Calculated properties

[r2SCAN + T-matrix and Boltzmann transport] 4H-SiC [P63mc], Mn on C's site, 4H polytype, quasi-cubic (k) C site, charge +1, 2 unpaired electrons, Mn relaxed off the site, like an interstitial beside a vacancy, no free-carrier scattering, averaged over directions (remark: this method missed its lab check on dopants that give free carriers; the defect's scattering is probably a little low; leaves out scattering by the defect's spin or reorientation; rough, as it's largely extrapolated to long waves): κ_L at 300 K with 1 × 10²¹ defects/cm³ = 66.6 W m⁻¹ K⁻¹
[r2SCAN + T-matrix and Boltzmann transport] zinc-blende GaAs [F-43m, No. 216], Ti_Ga defect, defect charge -1, spin moment 2 μ_B, concentration 1·10²⁰ cm⁻³, neglecting scattering by free electrons and holes (remark: this method missed its lab check on dopants that give free carriers; the defect's scattering is probably a little low; leaves out scattering by the defect's spin or reorientation): κ_lat at 300 K with the defect modeled as a pure force-constant perturbation = 29.4 W m⁻¹ K⁻¹